Calculated properties

DFT-r2SCAN predicts that an O atom (bonded to 3 In and 1 Ga; 3.70 Å from the defect) at interstitial H (charge -1; as a hydroxyl; nearest metals Ga at 2.5 Å, Ga at 2.7 Å, In at 2.7 Å, Zn at 2.7 Å and Ga at 2.8 Å) in amorphous InGaZnO4 (remark: such values missed their lab check; a learned potential made the glass; it may ionize in a larger cell; metals trap two of the electrons, and in HSE06 such forms are almost never as stable as charge +1; includes a lasting rearrangement of the glass) has an electric quadrupole coupling constant C_Q of the O-17 nucleus of 2.68 MHz and an electric-field-gradient (EFG) asymmetry η of 0.69.